DFT results

| formula | symmetry | system | method | remark | result |
|---|---|---|---|---|---|
| interstitially incorporated Sb in amorphous Cu50Ta50 | - | geometry-optimized from the largest cavities, site average | r²SCAN | a learned potential made the glass | Bader charge of Sb (at rest) -0.57 e; Bader volume of Sb (at rest) 21.0 Å³; magnetic moment of Sb (at rest) 0 μB; distance from Sb to its nearest atom (at rest) 2.56 Å |
| titanium trialuminide | I4/mmm | vacancy-assisted antimony migration, replacing aluminum, with an aluminum-site vacancy as its partner | r²SCAN | - | Bader charge of Sb (at the transition state) -1.62 e; magnetic moment of Sb (at the transition state) 0 μB; relaxation volume (at the transition state) 4.6 Å³; shortest Sb-Al distance (at the transition state) 2.78 Å; shortest Sb-Ti distance (at the transition state) 2.82 Å |
| interstitially incorporated Sb in amorphous W39Si23N38 | - | geometry-optimized from the largest cavities, site average | r²SCAN | a learned potential made the glass | Bader charge of Sb (at rest) 0.57 e; Bader volume of Sb (at rest) 21.1 Å³; magnetic moment of Sb (at rest) 0 μB; distance from Sb to its nearest atom (at rest) 2.26 Å |
| gallium antimonide | - | gallium–antimony divacancy (V_{Ga}–V_{Sb}), charge 0, atom: Sb with 4 Ga at 2.62 to 2.69 Å, 4.4 Å from the defect | r²SCAN | - | Bader charge of Sb (ground state) -0.33 e; change in the Bader charge of Sb (from the perfect crystal) -0.02 e |